Computed values

When TiNiGe (space group P$\bar{6}$2m, no. 189) is calculated with PET-OMat-S (machine-learned potential), the G$_H$ is 70.51 GPa, the Young's modulus (Voigt–Reuss–Hill average) is 183.4 GPa, the elastic stiffness c11 is 235.7 GPa, the elastic stiffness c12 is 101.6 GPa, the elastic stiffness c13 is 124.4 GPa and the elastic stiffness c33 is 204.9 GPa.
When Hg$_2$MgSTe$_2$ (space group Cm, no. 8) is calculated with PET-MAD-S 1.6 (machine-learned potential), the G$_H$ is 12.99 GPa, the Young's modulus (Voigt–Reuss–Hill average) is 35.32 GPa, the Poisson's ratio ν$_H$ in the Hill approximation is 0.360, the v$_L$ (polycrystal) is 3.071 km s⁻¹, the transverse elastic wave velocity in the polycrystal is 1.438 km s⁻¹ and the Debye temperature from elastic constants is 152.8 K.
We ran PET-OMat-S (machine-learned potential) on Cd3ZnSe2Te2 (space group R3m) and found that its G$_H$ is 15.44 GPa, its Young's modulus (Voigt–Reuss–Hill average) is 41.09 GPa, its elastic stiffness c11 is 64.85 GPa, its elastic stiffness c12 is 29.80 GPa, its elastic stiffness c13 is 25.64 GPa and its elastic stiffness c33 is 72.01 GPa.
When Sr4O2SBr2 (space group C2/m) is calculated with DFT (PBEsol), the G$_H$ is 9.40 GPa, the Young's modulus (Voigt–Reuss–Hill average) is 24.92 GPa, the Poisson's ratio ν$_H$ in the Hill approximation is 0.326, the v$_L$ (polycrystal) is 2.988 km s⁻¹ and the transverse elastic wave velocity in the polycrystal is 1.518 km s⁻¹.